Simulation summary

formula	symmetry	theory	remark	result
Pb5(PO4)3Cl	P63/m	r²SCAN	-	E$_{g}$ (r2SCAN, no SOC) 3.83 eV
Sr2LaBiO6	P21/c	r²SCAN	-	bulk modulus B 117 GPa
BaSr$_{2}$In$_{2}$	P4/mbm, tetragonal	r²SCAN	-	Sr quadrupolar coupling magnitude 38.4 MHz; position of the highest-frequency peak in the strontium NQR spectrum 6.37 MHz; EFG V$_{zz}$ (In) 9.74 ×10²¹ V/m²; asymmetry parameter η of the In EFG tensor 0.77; In quadrupolar coupling magnitude 182 MHz; position of the highest-frequency peak in the indium NQR spectrum 28.8 MHz
Ag$_{2}$IrF$_{6}$	P4$_{2}$/mnm, tetragonal	r²SCAN	-	net spin moment 0.00 μB per atom
V$_{3}$O$_{5}$F	Amm2, orthorhombic	r2SCAN+U	-	electron DOS mass m$_{de}$ 2.1 m₀; conduction band effective density of states N$_{c}$ at room temperature 7.7e+19 per cm³; energy separation to the next conduction band of the same spin 0.00 eV; absolute energy difference between the majority- and minority-spin conduction band edges 1.07 eV; hole mass 2.1 m₀; m$_{dh}$* 3.3 m₀
La$_{3}$Pt$_{2}$Cu$_{2}$Si$_{4}$	Immm, orthorhombic	r²SCAN	-	perceptual lightness L* 71; redness (a*) -1; colour coordinate b* 2; CIELAB chroma C* 3
CaVMoO$_{6}$	Cc, monoclinic	r2SCAN+U	-	Curie temperature T$_{C}$ 6.0 K; molecular-field ordering temperature 8.6 K; Curie-Weiss temperature θ$_{CW}$ 8.6 K; magnon bandwidth W 7.7 meV; spin-wave stiffness constant D 17 meV Å²; exchange stiffness constant 0.06 pJ/m
La$_{3}$PdSn$_{3}$	C2/m, monoclinic	r²SCAN	-	N(E$_{F}$) including spin-orbit coupling 0.61 per eV per atom
C$_{13}$H$_{14}$O$_{2}$	P2$_{1}$, monoclinic	r2SCAN+rVV10	-	volume per atom 8.6 Å3/atom
Sr$_{2}$RhIr$_{3}$As$_{4}$	P$\bar{4}$m2, tetragonal	r²SCAN	-	magnetic moment at the Rh site 0.22 μB
Ti3Ta2NbC6	C2/m	r²SCAN	metallic, and in good metals electrons carry most of the heat	Pugh's ratio B/G 1.34; longitudinal wave speed c$_{L}$ 8.21 km s⁻¹; shear sound velocity 5.02 km s⁻¹; average acoustic velocity 5.54 km s⁻¹; θ$_{D}$ 749 K; κ$_{ph}$,min 2.1 W/m-K
Y$_{3}$Mg$_{3}$Rh$_{2}$Cu	P$\bar{6}$2m, hexagonal	r²SCAN	-	EFG V$_{zz}$ (Rh) 6.41 ×10²¹ V/m²; asymmetry parameter η of the Rh EFG tensor 0.00; EFG V$_{zz}$ (Cu) 1.60 ×10²¹ V/m²; asymmetry parameter η of the Cu EFG tensor 0.00; Cu quadrupolar coupling magnitude 8.50 MHz; position of the highest-frequency peak in the copper NQR spectrum 4.25 MHz
AgSi2BO6	C2/c	r²SCAN	-	B quadrupolar coupling magnitude 0.344 MHz; position of the highest-frequency peak in the boron NQR spectrum 0.189 MHz
TaV$_{5}$Mo$_{4}$	P4/mmm, tetragonal	r²SCAN	-	elastic shear modulus 47.1 GPa; elastic modulus (E) 132 GPa; Poisson's ratio ν 0.40; density 9.35 g/cm³; bulk modulus 226 GPa; universal elastic anisotropy index 2.2
Ba2CeBr8	C2/m	r2SCAN + spin-orbit coupling	-	spin splitting of the valence band 0.00 meV; VB spin-splitting coefficient α 0.00 eV Å; spin splitting Δ$_{CB}$ 0.00 meV; conduction band spin splitting parameter α$_{c}$ 0.00 eV Å
AgMnSeF$_{2}$	P4/mmm, tetragonal	r²SCAN	-	volume scaling exponent of the magnetic moment 0.39; bulk modulus 58.8 GPa
BaPdGa3	I4mm	r²SCAN	-	intensity reflection coefficient at 450 nm 52 %; intensity reflection coefficient at 550 nm 65 %; intensity reflection coefficient at 633 nm 70 %; intensity reflection coefficient at 650 nm 72 %
Ag$_{3}$ZrCl$_{8}$	C222, orthorhombic	r2SCAN+rVV10	-	net spin moment 0.03 μB per atom
Mn$_{5}$Sb$_{4}$	I4/m, tetragonal	r²SCAN	metallic, and in good metals electrons carry most of the heat	Pugh's ratio B/G 2.05; longitudinal wave speed c$_{L}$ 3.30 km s⁻¹; shear sound velocity 1.80 km s⁻¹; average acoustic velocity 2.00 km s⁻¹; θ$_{D}$ 211 K; κ$_{ph}$,min 0.48 W/m-K
IrZn$_{2}$	Pnma, orthorhombic	r²SCAN	-	unscreened intraband plasma energy 4.65 eV; lowest bare plasma energy over all polarisations 3.55 eV; lowest volume plasmon energy E$_{p}$ 17.59 eV; solar-weighted absorptance of an optically thick sample 45 %; luminous transmittance of a 10 nm thick film 22 %; hyperbolic bandwidth 0.00 eV
KIn$_{2}$I$_{3}$	I4/mmm, tetragonal	r2SCAN+rVV10	-	energy separation between the two highest valence bands 0.21 eV
Y2FePdC	P4/mmm	r²SCAN	-	ratio of absorption cross-section to particle volume for a small sphere suspended in water at wavelengths of 400 to 700 nm 19 μm²/μm³; ratio of absorption cross-section to particle volume for a small sphere suspended in water at wavelengths of 700 to 1350 nm 7.1 μm²/μm³
Li$_{2}$HgGeF$_{8}$	C2/m, monoclinic	r²SCAN	-	heat of formation -2.58 eV per atom
BaScPuO$_{6}$	P$\bar{3}$1c, trigonal	r2SCAN+U	-	average Bader volume of Ba 26.2 Å3; average Bader volume of Sc 8.6 Å3; average Bader volume of Pu 13.2 Å3; average Bader volume of O 16.9 Å3
EuMnBi$_{2}$	I4/mmm, tetragonal	r2SCAN+rVV10	-	Fermi-level density of states 0.21 per eV per atom
Ca3InAs3	Pnma	r2SCAN+rVV10	-	E above hull 0.0 meV/atom; cohesive energy E$_{c}$ 3.83 eV per atom; density 4.27 g/cm³
V$_{5}$Pt$_{4}$Ga	P4/mmm, tetragonal	r²SCAN	-	net spin moment 0.00 μB per atom
Cu$_{5}$Zn	Amm2, orthorhombic	r²SCAN	-	hyperbolic bandwidth 0.00 eV; average interband dielectric loss factor ε″ over the 800–2500 nm band 20
ZnMnO3	R-3	r2SCAN+U	-	magnetic moment at the Mn site 2.65 μB
K$_{6}$H$_{2}$Cl$_{3}$F	C2/m, monoclinic	r2SCAN+rVV10	-	E above hull 26 meV/atom; cohesive energy E$_{c}$ 2.97 eV per atom; density 1.97 g/cm³
LaIrAs2	R-3m	r²SCAN	-	E above hull 80 meV/atom; cohesive energy E$_{c}$ 5.25 eV per atom; density 9.68 g/cm³; heat of formation with spin-orbit effects included -1.039 eV per atom
Ni$_{7}$GaSi$_{2}$	I4/mmm, tetragonal	r²SCAN	-	intraband plasma frequency 3.61 eV; Fermi velocity v$_{F}$ (rms) 4.17 ×10⁵ m/s; ρ·λ 16.9 ×10⁻¹⁶ Ω m²; min. plasma freq. 3.44 eV; maximum plasma energy ħω_p 3.92 eV; ρλ along the most favorable axis 13.6 ×10⁻¹⁶ Ω m²